1. Pr5As2O10Cl (space group C2/m, No. 12): HSE06 high-frequency dielectric constant ε∞ 3.89, n 1.97, n_max − n_min 0.085, reflectivity below the band gap 0.107, high-frequency polarizability α∞ 34.6 Å³ per formula unit
2. Y2SeS2 (space group Immm): r2SCAN and r2SCAN+rVV10 highest LO frequency of the IR-active modes 372 cm^-1
3. rubidium barium chromium oxide Rb2BaCr2O8 (space group R-3m, No. 166): HSE06 high-frequency dielectric constant ε∞ 2.98, n 1.72, n_max − n_min 0.065, reflectivity below the band gap 0.071, high-frequency polarizability α∞ 20.5 Å³ per formula unit
4. magnesium iron chromium oxide MgFeCrO4 (space group P4122, No. 91), at 300 kelvin: r2SCAN+U κL along a in a single 100 nm grain 9.9 W/m-K, lattice contribution to the thermal conductivity along b within one grain of size 100 nm 9.9 W/m-K, c-axis κph within one 100 nm crystallite 11 W/m-K
5. SrHI (space group P4/nmm): r2SCAN+rVV10 mean Sr on-site force constant 76 N/m, mean H on-site force constant 42 N/m, mean I on-site force constant 47 N/m
6. B2 BaTe: r2SCAN+rVV10 distance between the nearest barium and tellurium atoms 3.65 Å
7. defect chalcopyrite CdGa2Te4 (space group I-4, No. 82): r2SCAN+SOC intrinsic Seebeck coefficient at 900 K -225 μV K⁻¹
8. GeRuS (space group Pmn21, No. 31): r2SCAN mean Ge on-site force constant 172 N/m, mean Ru on-site force constant 299 N/m, mean S on-site force constant 227 N/m